r2SCAN gives HfYGe₂ (space group Pmn2₁, orthorhombic) an elastic shear modulus of 48 GPa and an elastic modulus of 124 GPa.

r2SCAN predicts that Ta₂SrO₆ (space group Imma, orthorhombic) has a computed energy gap of 3.10 eV. When Ta2SrO6 (phase not stated) is measured, the band gap is 4.4 eV (powder).